underdense amorphous InGaZnO4 of density 4.75 g/cm³, In atom (bonded to 4 O; 2.72 Å from the defect) at interstitial H (charge -1; as a hydroxyl; nearest metals In at 2.6 Å, Zn at 2.7 Å, In at 2.7 Å, Ga at 3.0 Å and Ga at 3.1 Å); LAK on r2SCAN geometries (remark: such values missed their lab check, which had only other elements; a learned potential made the glass; metals trap two of the electrons, and in HSE06 such forms are almost never as stable as charge +1; the sign means little, as η is near 1); ¹¹⁵In NQCC (C_Q): -108 MHz
amorphous In-Ga-Zn-O (In:Ga:Zn = 2:1:1), In atom (neighbours O at 2.04, 2.08, 2.10 and 2.34 Å; H at 1.88 Å; nearest metal Ga at 3.14 Å; 1.88 Å from the defect) at an O vacancy holding two H (charge +2; as one H on metal and a hydroxyl; the missing O was bonded to 4 In; nearest metals In at 2.0 Å, In at 2.3 Å, In at 2.4 Å, In at 2.7 Å and In at 3.6 Å); r2SCAN meta-GGA (remark: such values missed their lab check, which had only other elements; a learned potential made the glass); ¹¹⁵In NQCC (C_Q): -143 MHz; quadrupole asymmetry parameter η: 0.56
amorphous In-Ga-Zn-O (In:Ga:Zn = 3:1:2), In atom (bonded to 5 O; 2.37 Å from the defect) at interstitial H (charge +1; as a hydroxyl; nearest metals In at 2.4 Å, In at 2.6 Å, In at 2.8 Å, In at 2.9 Å and In at 3.4 Å); r2SCAN meta-GGA (remark: such values missed their lab check, which had only other elements; a learned potential made the glass); ¹¹⁵In NQCC (C_Q): -167 MHz; quadrupole asymmetry parameter η: 0.56
amorphous In-Ga-Zn-O (In:Ga:Zn = 10:1:1), In atom (bonded to 4 O at 2.01 to 2.15 Å), defect-free, quenched sample 3; LAK on r2SCAN geometries (remark: such values missed their lab check, which had only other elements; a learned potential made the glass; the sign means little, as η is near 1); ¹¹⁵In NQCC (C_Q): 290 MHz
amorphous In-Ga-Zn-O (In:Ga:Zn = 4:2:3), In atom (bonded to 5 O at 2.09 to 2.29 Å), defect-free, quenched sample 1; r2SCAN meta-GGA (remark: such values missed their lab check, which had only other elements; a learned potential made the glass; the sign means little, as η is near 1); ¹¹⁵In NQCC (C_Q): 78 MHz; quadrupole asymmetry parameter η: 0.93
amorphous In-Ga-Zn-O (In:Ga:Zn = 5:1:6), In atom (bonded to 5 O; 3.11 Å from the defect) at an O vacancy holding two H (charge 0; as two H on metals; the missing O was bonded to 1 In and 3 Zn; nearest metals Zn at 1.9 Å, Zn at 1.9 Å, In at 2.1 Å, Zn at 2.2 Å and In at 3.6 Å); r2SCAN meta-GGA (remark: such values missed their lab check, which had only other elements; a learned potential made the glass); ¹¹⁵In NQCC (C_Q): 327 MHz; quadrupole asymmetry parameter η: 0.46
amorphous In-Ga-Zn oxide (In:Ga:Zn = 2:1:2), In atom (bonded to 5 O; 3.06 Å from the defect) at an O vacancy (charge +2; the missing O was bonded to 2 In and 1 Zn; nearest metals In at 2.3 Å, In at 2.4 Å, Zn at 2.8 Å, In at 2.8 Å and In at 3.1 Å); r2SCAN meta-GGA (remark: such values missed their lab check, which had only other elements; a learned potential made the glass); ¹¹⁵In NQCC (C_Q): -230 MHz; quadrupole asymmetry parameter η: 0.86
amorphous indium-gallium oxide (2:1 In:Ga), In atom (bonded to 6 O; 2.84 Å from the defect) at interstitial H (charge -1; as H on metal; nearest metals In at 1.9 Å, In at 1.9 Å, In at 2.8 Å, In at 3.0 Å and In at 3.3 Å); r2SCAN meta-GGA (remark: such values missed their lab check, which had only other elements; a learned potential made the glass; usually not the lowest form at this charge; includes a lasting rearrangement of the glass); ¹¹⁵In NQCC (C_Q): -274 MHz; quadrupole asymmetry parameter η: 0.34
glassy In2O3, In atom (bonded to 5 O; 3.74 Å from the defect) at an O vacancy holding one H (charge +1; as H on metal; the missing O was bonded to 3 In; nearest metals In at 1.9 Å, In at 2.3 Å, In at 2.4 Å, In at 3.4 Å and In at 4.0 Å); HSE06 on r2SCAN geometries (remark: such values missed their lab check, which had only other elements; a learned potential made the glass); ¹¹⁵In NQCC (C_Q): -92 MHz
amorphous indium-gallium oxide (3:1 In:Ga), In atom (bonded to 5 O; 3.75 Å from the defect) at an O vacancy holding one H (charge -1; as H on metal; the missing O was bonded to 3 In and 1 Ga; nearest metals In at 2.0 Å, Ga at 2.1 Å, In at 2.5 Å, In at 3.3 Å and In at 3.6 Å); HSE06 on r2SCAN geometries (remark: such values missed their lab check, which had only other elements; a learned potential made the glass; it may ionize in a larger cell; metals trap two of the electrons, and in HSE06 such forms are almost never as stable as charge +1; includes a lasting rearrangement of the glass); ¹¹⁵In NQCC (C_Q): 81 MHz
amorphous In-Ga-Zn-O (In:Ga:Zn = 1:3:2), In atom (neighbours O at 2.18, 2.24 and 2.29 Å; H at 1.86 Å; nearest metal Zn at 2.68 Å; 1.86 Å from the defect) at an O vacancy holding one H (charge -1; as H on metal; the missing O was bonded to 2 In, 1 Ga and 1 Zn; nearest metals In at 2.0 Å, In at 2.2 Å, Ga at 2.2 Å, Zn at 2.3 Å and Ga at 3.5 Å); LAK on r2SCAN geometries (remark: such values missed their lab check, which had only other elements; a learned potential made the glass; metals trap two of the electrons, and in HSE06 such forms are almost never as stable as charge +1); ¹¹⁵In NQCC (C_Q): 197 MHz; quadrupole asymmetry parameter η: 0.77
amorphous In-Ga-Zn-O (In:Ga:Zn = 5:1:3), In atom (bonded to 6 O at 2.11 to 2.35 Å) (the highest in coupling of 3 such), defect-free, quenched sample 1; r2SCAN meta-GGA (remark: such values missed their lab check, which had only other elements; a learned potential made the glass); ¹¹⁵In NQCC (C_Q): 220 MHz; quadrupole asymmetry parameter η: 0.71
amorphous In-Ga-Zn-O (In:Ga:Zn = 4:1:1), In atom (neighbours O at 2.05, 2.05, 2.23 and 2.32 Å; H at 1.86 Å; nearest metal In at 3.14 Å; 1.86 Å from the defect) at an O vacancy holding two H (charge +2; as one H on metal and a hydroxyl; the missing O was bonded to 4 In; nearest metals In at 2.1 Å, In at 2.2 Å, In at 2.3 Å, In at 2.7 Å and In at 3.6 Å); LAK on r2SCAN geometries (remark: such values missed their lab check, which had only other elements; a learned potential made the glass; includes a lasting rearrangement of the glass); ¹¹⁵In NQCC (C_Q): -277 MHz; quadrupole asymmetry parameter η: 0.42
amorphous In-Ga-Zn-O (In:Ga:Zn = 1:1:4), In atom (bonded to 5 O at 2.07 to 2.21 Å), defect-free, quenched sample 2; r2SCAN with semicore states (remark: such values missed their lab check, which had only other elements; a learned potential made the glass); ¹¹⁵In NQCC (C_Q): -242 MHz
amorphous In-Ga-Zn oxide (In:Ga:Zn = 3:1:1), In atom (bonded to 6 O; 2.58 Å from the defect) at interstitial H (charge +1; as a hydroxyl; nearest metals In at 2.4 Å, In at 2.5 Å, In at 2.6 Å, Ga at 3.1 Å and In at 3.1 Å); LAK on r2SCAN geometries (remark: such values missed their lab check, which had only other elements; a learned potential made the glass); ¹¹⁵In NQCC (C_Q): -291 MHz
amorphous In-Ga-Zn-O (In:Ga:Zn = 2:2:1), In atom (neighbours O at 2.10, 2.11, 2.13, 2.14 and 2.28 Å; nearest metal Zn at 3.10 Å; 3.76 Å from the defect) at interstitial H (charge +1; as a hydroxyl; nearest metals Ga at 2.3 Å, Ga at 2.5 Å, Ga at 2.6 Å, In at 2.7 Å and In at 3.5 Å); HSE06 on r2SCAN geometries (remark: such values missed their lab check, which had only other elements; a learned potential made the glass; includes a lasting rearrangement of the glass; the sign means little, as η is near 1); ¹¹⁵In NQCC (C_Q): -174 MHz; quadrupole asymmetry parameter η: 0.96